Calculated properties

Compound  Case  Functional  Remark  Result
Σ25 (534)[11-2] symmetric tilt grain boundary in rock-salt TiN  -  PBEsol  not checked against measurements  work of separation, W_sep 3.63 J/m^2
Re solute at the Σ11 (113)/[1-10] symmetrical tilt grain boundary of bcc Mo  substituting for Mo 1.5 Å from the boundary plane, one solute atom per 0.99 nm²  r2SCAN  this method missed its lab check  E_seg vs. substitutional solute in bulk Mo (E_seg < 0: segregation favored) -0.26 eV
hydroxylated (101) surface of α-cristobalite SiO2, 4.9 OH nm⁻², all single silanols  reaction O-InMe2* + O3 → O-InMe(CH2-OOOH)* (oxidant's insertion; following O-H* + InMe3 → O-InMe2* + CH4; the grafted In is bonded to one O and one OH of the surface), 1.63 nm² cell  HSE06-D3(BJ)//r²SCAN+rVV10  not checked against measurements  reaction energy from separated reactants to product -1.99 eV; E(product, best site found) − E(separated reactants) -2.35 eV
c-silicon  aluminum–vacancy pair, net spin 2 μB at charge -1 and 1 μB at charge -2  r2SCAN  the spin is unsure; it has rearranged away from the named sites  configuration-coordinate difference ΔQ between the q = -1 and q = -2 equilibrium geometries 0.63 amu^½ Å; largest atomic displacement between the -1 and -2 charge states 0.04 angstrom
Hf0.5Zr0.5O2:(Gd,F) in the polar Pca2₁ phase, 6.25% cation-site Gd and 3.12% anion-site F  stress-free, one quasi-random Hf15Zr15Gd2O62F2 cell, uniform polarization reversal through the tetragonal structure  HSE06 on r²SCAN+rVV10 geometries  not checked against measurements  activation barrier for ferroelectric switching 56.7 meV per formula unit
non-crystalline InGaZnO4 formed by cooling at 270 kelvin per picosecond  O atom (bonded to 1 In and 3 Zn; 3.61 Å from the defect) at an O vacancy holding two H (charge +2; as one H on metal and a hydroxyl; the missing O was bonded to 2 In and 2 Zn; nearest metals Zn at 1.7 Å, Zn at 1.9 Å, In at 2.9 Å, In at 3.4 Å and Ga at 3.5 Å)  LAK on r²SCAN geometries  such values missed their lab check; a learned potential made the glass; includes a lasting rearrangement of the glass  ¹⁷O quadrupole coupling constant (C_Q) -1.52 MHz
*Mo(NH2)(HF)F → *Mo(NH2)F + *HF on β-Mo2N(001) (Mo/N-terminated)  -  harmonic transition-state theory on RPBE//rev-vdW-DF2  -  log10 of the forward rate constant in s⁻¹ at 200 °C 12.1; log10 of the forward rate constant in s⁻¹ at 300 °C 12.3; log10 of the forward rate constant in s⁻¹ at 400 °C 12.5; 300 °C reverse rate constant per site at unit coverages, log10(k/s⁻¹) 13.1
gaseous Ru(OMe)  name: methoxoruthenium  CCSD(T)//ωB97X-D3(BJ)  not checked against measurements  IP_vert 7.39 eV; adiabatic ionization potential 7.26 eV